Calculated properties

- In5 O9 Y1 [Cm, #8]: r²SCAN direction-averaged hole mass m_h (harmonic mean) 1.309 m_e, highest Γ-point phonon frequency of the simulation cell 638.0 cm^-1
- Sr2AuO2Cl [R-3m]: WC (remark: doubtful) direction-averaged hole mass m_h (harmonic mean) 5.686 m_e
- Ag3 Cl6 Cu2 Na1 [C2, #5]: r²SCAN direction-averaged hole mass m_h (harmonic mean) 2.073 m_e, highest Γ-point phonon frequency of the simulation cell 239.3 cm^-1
- Hg1 Mg2 Te5 Zn2 [R3m, #160]: MVS direction-averaged hole mass m_h (harmonic mean) 0.399 m_e